{"formula": "Ir(111) under 3% of biaxial tension", "xc": "r²SCAN+rVV10", "remark": "the program warned about an electronic state", "εd − EF of surface-layer Ir [eV]": -2.11}